Ba2MnGe2O7 [P-421m]; r2SCAN+U; nearest neighbours (Ge–O) 1.73 Å; nearest neighbours (Mn–O) 2.05 Å; nearest neighbours (Ba–O) 2.71 Å
K2LaCeO4 [P2/m]; r2SCAN+U; nearest neighbours (Ce–O) 2.43 Å; nearest neighbours (La–O) 2.45 Å; nearest neighbours (K–O) 2.85 Å
V4CoGaC2 [P-6m2]; r²SCAN; nearest neighbours (V–C) 2.01 Å; nearest neighbours (V–Co) 2.55 Å; nearest neighbours (V–Ga) 2.68 Å
Ti$_{3}$MnRh$_{2}$ [P4/mmm, #123]; r²SCAN; nearest neighbours (Ti–Mn) 2.57 Å; nearest neighbours (Ti–Rh) 2.64 Å
Pd$_{4}$PtAg$_{3}$ [C2/m, #12]; r²SCAN; nearest neighbours (Pd–Pt) 2.76 Å; nearest neighbours (Pd–Ag) 2.80 Å; nearest neighbours (Pd–Pd) 2.80 Å; nearest neighbours (Pt–Ag) 2.81 Å
CeIr2P2 [P4/nmm]; r²SCAN; nearest neighbours (Ir–P) 2.34 Å; nearest neighbours (Ce–P) 3.11 Å
Sc$_{4}$CoGa [C2/c, #15]; r²SCAN; nearest neighbours (Sc–Co) 2.63 Å; nearest neighbours (Sc–Ga) 2.90 Å
CuAsF$_{5}$ [C2/c, #15]; r2SCAN+rVV10; nearest neighbours (As–F) 1.75 Å; nearest neighbours (Cu–F) 1.87 Å